First-principles data

| crystal | space group | functional | remark | energy of mixing ΔE_mix (reference states: Ba2MoO4 and Ba2MoS4, both in space group I4/mmm) [meV atom⁻¹] |
|---|---|---|---|---|
| Mo2Ba4S5O3 | C2/m | HSE06 | doubtful: it includes the strain energy of another functional's geometry | 21.61 |